Calculated properties

We ran TPSS on monoclinic Co<sub>2</sub>NiPtSi<sub>4</sub> in Pm, #6 (at 6 GPa) and found that its density of states within about 0.2 eV of the Fermi level is 0.287 states/eV per atom.